Simulation summary

formula; symmetry; system; theory; remark; result
alpha-Al₂O₃; R3̄c, no. 167; S-for-O substitution, overall spin moment 1 μB when the defect charge is +3, 0 μB when it is +2, metastable arrangement when it is +3; DD-r²SCAN; "one charge is never the lowest (negative U); such values missed their lab check"; full width at half maximum of the emission band at 0 K for electron capture at charge +3 0.85 eV
formation of the MnF₂⁺/O⁻ ion pair in electron collisions with free MnOF₂ molecules; -; -; r²SCAN-D4//ωB97X-D3(BJ); not checked against measurements; reaction threshold energy from thermochemistry at 0 K 12.71 eV
bare TiN(100) surface; -; "RuO4 adsorbed on a full inhibitor layer of CF3COOH (bound by CF3COOH → C2O2F3* + ½ H2; 5.6 per nm²), less one molecule per cell,, 1.78 nm² of surface per supercell"; transition-state theory on rev-vdW-DF2//r²SCAN+rVV10; "not checked against measurements; with estimated vibrations"; "Arrhenius activation energy of molecular desorption at 250 °C 3.31 eV; decadic logarithm of the molecular desorption rate constant in s⁻¹ at 150 °C -21.7; decadic logarithm of the molecular desorption rate constant in s⁻¹ at 250 °C -14.1; decadic logarithm of the molecular desorption rate constant in s⁻¹ at 350 °C -9.0"
clean Rh(111); -; "O atom (in CO; bonded to C) of the adsorbed product of the step Ru(dmbd)(CO)3 → Ru(dmbd)(CO)2* + CO* (dmbd = 2,3-dimethylbutadiene), coverage = 1.01/nm2"; r²SCAN on r²SCAN+rVV10 geometries; the product may have lower forms; "O Bader charge (ground state) -1.13 e; Bader charge of O with the core hole (hole charge included) -0.74 e; change in adsorbate Bader electron population from the ground state to the core-hole state (overestimates electron transfer) 0.90"
fluorine-doped β-Ga₂O₃ (C2/m) at a doping level of 6.3×10²⁰ cm⁻³ (1.11% of the oxygen sites); -; ordered neutral dopants, 3 Ga neighbors (1 tetrahedral), undoped-host lattice (r2SCAN), site sym. m, w/o SOC; TASK on r²SCAN geometries; "the same calculation in HSE06 missed its lab check; another form is close in energy, and other methods may prefer it"; "shift of the absorption onset to higher energy on filling the rigid bands of the undoped host with as many electrons 0.781 eV; optical effective mass of the undoped host in the rigid-band approximation at the same electron concentration 0.406 m_0; unscreened plasma frequency ħω_p (rigid-band model of the undoped host, same electron density) 1.47 eV"
clean Cu(111); -; "surface Cu atom (bonded to 9 Cu, and to O of the adsorbate; 0.1 Å above the adsorbate-free surface's top heavy atom; one of 4 alike) beside intact adsorbed O3, coverage = 1.14/nm2"; r²SCAN+rVV10; at best metastable, as a reacted form is lower; "smallest bonded Cu–Cu distance 2.52 Å; longest Cu–Cu bond 2.62 Å; bond length between surface Cu and adsorbate O 2.04 Å"
parallel-stacked bilayer MoS₂ at the midpoint of the sliding path from AbA BcB to AbA CaC; -; bottom-up stacking notation, uppercase anions, clamped-ion calculation in an external out-of-plane field D/ε0 (up is positive); DFT-LDA; not checked against measurements; "ΔE relative to AbA BcB stacking at -2 V/nm 20.32 meV per unit cell; ΔE relative to AbA BcB stacking at -1 V/nm 19.95 meV per unit cell; ΔE relative to AbA BcB stacking at -0.4 V/nm 19.72 meV per unit cell; ΔE relative to AbA BcB stacking at 0 V/nm 19.56 meV per unit cell; ΔE relative to AbA BcB stacking at 0.4 V/nm 19.40 meV per unit cell; ΔE relative to AbA BcB stacking at 1 V/nm 19.16 meV per unit cell"
bare (0001) facet of β-phase Si₃N₄; -; "band of the N-C stretch of CH2 bonded to C and N (mixed with the rock of CH3 bonded to N; rock of CH3 bonded to C; the 2nd highest in wavenumber of 3 such; 2 modes per cell) at the reacting site after the step Hf(NEtMe)4 → Hf(NEtMe)3* + NEtMe*, computational cell 1.5 nm² in area"; r²SCAN+rVV10; "such values missed their lab check in r2SCAN+rVV10; the product may have lower forms"; "lowest harmonic frequency in the band 878 cm⁻¹; ν̃_harm of the band's highest-wavenumber component 883 cm⁻¹"
the gas-phase dissociative electron attachment e⁻ + BF3(PMe3) → BF3⁻ + PMe3; -; -; PBE0-D3(BJ)//ωB97X-D3(BJ); not checked against measurements; reaction threshold energy from thermochemistry at 0 K 1.22 eV
the aqueous cleavage of the Si-C bond of SiF3-CH(SiH3)2 (a cluster model of SiC or SiCO) by HF; -; 3 further explicit waters, etchant at 1 mol/L, associative path; B3LYP-D4/C-PCM; this method missed its lab check; rise in G at 25 °C evaluated between the same two points as the ωB97M-V barrier 164.8 kJ/mol
cubic Mo; Im3̄m, no. 229; isolated 0.67 nm thick (110) slab, 3-atomic-layer slab, ordered Cl adsorption on the top side at a coverage of 7.1 × 10¹⁴ atoms/cm², conduction along [11̄1̄] at 300 K; RPBE on rescaled r²SCAN geometries; "not checked against measurements; the adsorbed atoms are so close that they probably repel and overlap"; "ballistic-limit G/W 9.68 G₀/nm; Sharvin conductance per unit cross section GSh/A 1.11 ×10¹⁵ S/m²; ratio of ballistic conductance per cross-sectional area to that of the bulk 0.912; relative conductivity σ/σ_bulk (constant-τ approximation, same τ for both) 0.522; ballistic conductance relative to the clean film along the same crystal direction 0.708"
process TaF₅(PH₃)(g) + e⁻ → TaF₄(PH₃)(g) + F⁺(g) + 2e⁻; -; -; ωB97M-V//ωB97X-D3(BJ); not checked against measurements; reaction threshold energy from thermochemistry at 0 K 23.57 eV